Compound & Space group & Case & Method & Remark & Result \\
\hline
rhombohedral SnAl$_2$MgO$_6$ & R3 & (0001) biaxial strain, ε = +0.5% & rigid-ion Morse (force field) & - & strain energy E$_s$ 0.686 meV/atom; mean in-plane stress (negative in compression) 2.242 GPa \\
In3AlS6 & Cm & - & rVV10 & - & calculated min. direct gap 0.995 eV \\
rhombohedral Ge$_2$Si$_2$C & R3m & (0001) biaxial strain, ε = +2.4% & PBEsol & without LO-TO splitting & ω$_{max}$(Γ) 765 cm-1 \\
orthorhombic GaY$_2$La & Pmm2 & - & HISS+SOC & - & calculated E$_{gap}$ 0.00 eV \\
LaMn2Ga2C & P4/mmm & - & r²SCAN & - & length of lattice vector a 4.111 Å; length of lattice vector c 5.715 Å; density 6.880 g/cc; average nearest-neighbor distance ⟨d$_{NN}$⟩ 2.363 Å; average distance from Ga to its 4 nearest neighbors 2.578 Å \\
pyrite-type GeN$_2$ & - & - & LDA & - & average volume per atom 8.4 A^3/atom \\
tetragonal HgP$_2$ & I4$_1$22 & - & optB88-vdW & doubtful: it includes the strain energy of another functional's geometry & formation energy per atom 0.09 eV per atom \\
orthorhombic GaZn$_2$AgBa & Imm2 & at a pressure of 1 GPa & r2SCAN+SOC & - & mean density of states in a window of roughly ±0.2 eV centred on E$_F$ 0.421 states/eV per atom \\
rhombohedral KCsH$_2$ & R3m & - & HSE06 & - & calculated E$_{gap}$ 3.63 eV \\
ScNb2Zn & P4/mmm & - & LDA (VWN) & doubtful & average band velocity magnitude at E$_F$ 2.499 10⁵ m/s \\
orthorhombic Si$_4$C$_3$Ge & Pmm2 & (001) biaxial strain, ε = +2% & PET-MAD-S 1.6 (machine-learned potential) & without LO-TO splitting & ω$_{max}$(Γ) 761 cm-1 \\
tetragonal NiV & P4/mmm & - & HISS & - & Debye temperature Θ$_D$ from the average sound velocity 515.6 K \\
Ca2MgPd2 & Immm & +1.6% biaxial strain in the (001) plane & HSEsol & - & calculated E$_{gap}$ 0.00 eV \\
tetragonal Al$_2$GaP$_3$ & I$\bar{4}$m2 & (001) biaxial strain, ε = -2% & HSE06 & - & calculated E$_{gap}$ 2.10 eV \\
trigonal Sr$_3$STe$_2$ & P$\bar{3}$m1 & - & PBEsol & - & frequency of the lowest Γ-point optical mode (negative values denote imaginary frequencies) 67.39 cm-1; relative permittivity ε$_r$ (electronic contribution, averaged over directions) 5.893; orientationally averaged refractive index in the long-wavelength limit 2.428; extraordinary minus ordinary refractive index -0.020 \\
orthorhombic cesium lead bromide & Pnma & -0.8% strain applied along the [010] axis & HSE06 & - & calculated min. direct gap 3.865 eV \\